Simulation summary

Li substituting for Pd in PdPt5 (No. 123) (1/4 substitution) was studied in r2SCAN, where its length of lattice vector a equals 2.764 Å, its c-axis lattice parameter equals 11.87 Å, its mean dopant–neighbour distance over the 12 closest atoms equals 2.754 Å and its relative change in mean atomic volume equals -0.734 %.
The (100) surface of TiCo2Al (Imm2) (9.2 Å film) was studied in HISS (remark: doubtful: it includes the strain energy of another functional's geometry), where its surface energy per unit area equals 2.71 J m⁻².
Within PBEsol, Ti2V10CrMo3 (Pmmm) is found to have an aggregate compressional wave velocity V_P of 5.980 km/s, a transverse wave speed c_T in a polycrystalline solid of 2.392 km/s and a Debye temperature from elastic wave velocities of 338.0 K.
Within SOGGA11, Bi substituting for Sb in Ca2Au2PSb (P3m1) (1 in 9) (remark: doubtful) is found to have an electronic DOS in a window of about ±0.4 eV centered on the Fermi energy of 0.254 states/eV per atom.
Within rMS-RPBEl, the (100) face of Ni2NbSi2 (No. 139) (7.2 Å thick film) is found to have a workfunction of 4.69 eV.
Within HSE06, the (001) face of beta-Cu4Ti (12.8 Å thick film) is found to have a computed band gap of 0.00 eV.
Within LDA, Si substituting for P in Al8PAs7 (R3) (1 in 4) (remark: doubtful) is found to have a total spin moment m_s of the cell of 0.000 Bohr magnetons and a maximum site-projected spin moment of 0.000 Bohr magnetons.
Within DD-r2SCANH, ScTl2InBr6 (R3) is found to have a computed largest energy gap near the Fermi level of 4.072 eV and a computed HOMO-LUMO gap of 4.072 eV.